Q: What does r²SCAN+rVV10 give for a C atom (bonded to H, C and 2 Co, and to Al of the surface) of intact adsorbed dicobalt hexacarbonyl tert-butylacetylene on bare α-Al2O3(0001) (coverage 0.73 per nm²) (remark: a bond of the surface opens)?
A: The bond length C-H is 1.10 Å, the bond length C-C is 1.36 Å, the shortest bond length C-Co is 1.96 Å, the longest bond length C-Co is 2.02 Å, the bond length C-Al (to the surface) is 2.16 Å and the height above the adsorbate-free surface's top heavy atom is 2.5 Å.

Q: What does r²SCAN+rVV10 give for a C atom (bonded to H and 3 F) of intact adsorbed CHF3 on clean anatase-TiO2(101) slab (adsorbed at an areal density of 0.86/nm²)?
A: The bond length C-H is 1.09 Å, the shortest bond length C-F is 1.33 Å, the longest bond length C-F is 1.39 Å and the height above the adsorbate-free surface's top heavy atom is 2.0 Å.

Q: What does r²SCAN+rVV10 give for a C atom (bonded to 2 H and C, and to Zn of the surface) of intact adsorbed C2H4 on hydroxylated wurtzite ZnO(0001) with a bridging OH density of 5.6 × 10¹⁴ cm⁻² (adsorbed at an areal density of 0.92/nm²) (remark: the slab has an unscreened polarization field; a bond of the surface opens)?
A: The bond length C-H is 1.10 Å, the bond length C-C is 1.52 Å, the bond length C-Zn (to the surface) is 2.01 Å and the height above the adsorbate-free surface's top heavy atom is 0.9 Å.

Q: What does r²SCAN+rVV10 give for a C atom (in C5H5Co; bonded to H, 2 C and Co; one of 5 alike) of the adsorbed product of the step CoCp2 → Co(C5H5)* + C5H5* on bare Mo(110) surface (adsorbed at an areal density of 0.89/nm²) (remark: the product may have lower forms)?
A: The bond length C-H is 1.08 Å, the shortest bond length C-C is 1.42 Å, the longest bond length C-C is 1.43 Å, the bond length C-Co is 2.09 Å and the height above the adsorbate-free surface's top heavy atom is 3.5 Å.